process CF2Br(g) + e⁻ → CFBr(g) + F⁺(g) + 2e⁻ by r²SCAN-D4//ωB97X-D3(BJ) (remark: not checked against measurements) => thermochemical threshold energy at 0 K 21.79 eV